Simulation summary

| compound | system | theory | remark | binding energy of the Ir 4f7/2 photoemission line (zero at the Fermi level, calibrated using one measured line) [eV] | Ir 4f7/2 binding energy shift relative to the substrate peak [eV] |
|---|---|---|---|---|---|
| bare Ir(111) | surface Ir atom (bonded to 9 Ir, and to F of the adsorbate; level with the adsorbate-free surface's top heavy atom; one of 2 alike) beside reacted XeF2 (split into Xe (on Ir) and 2 × F (on Ir)), coverage 0.98 per nm² | RPBE ΔSCF on r²SCAN+rVV10 geometries | its lab check passed, but had no case like this; other products may be lower | 60.91 | 0.10 |